Calculated properties

Crystal & Space group & System & Method & Remark & Result \\
\hline
BiSbSeTe2 & - & P substituting for Te (site 2 of 4) in a sheet, 1 in 8 & PET-OMat-S (machine-learned potential) & - & substitution energy E_sub 1.15 eV \\
wurtzite AlP & P63mc & (10-10) surface, 10.0 Å film & r2SCAN & - & mean nearest-neighbour distance 2.315 Å; film thickness t from the outermost nuclear positions 8.161 Å; shortest interatomic distance 2.242 Å \\
trigonal PbSb2O6 & P-31m & neutral V_Sb, 27-atom cell & r2SCAN & doubtful & total spin magnetic moment of the cell 0.333 μB; largest atomic spin magnetic moment 0.043 μB \\
Si2N2O & - & (110) film, about 9 Å thick, with Sb for the outermost N & HSE06@PBE & - & calculated smallest valence-to-conduction band gap at the same k-point 2.436 eV \\
delafossite CuLaO2 & - & - & PBEsol & - & calculated smallest valence-to-conduction band gap at the same k-point 2.430 eV \\
hexagonal GaS & P63mc & - & PBE+D3(BJ) & - & effective mass of electrons 0.49 mₑ \\
Sc4InN5 & I4/m & Mn substituting for Sc, 1 in 12 & WC & doubtful: it includes the strain energy of another functional's geometry & substitution energy E_sub 4.34 eV \\
rhombohedral BVCGe & R3m & two-dimensional (2D) nanosheet, 3 layers & PBE+D3(BJ) & - & average DOS within approximately ±0.2 eV of the Fermi level 0.514 states/eV per atom \\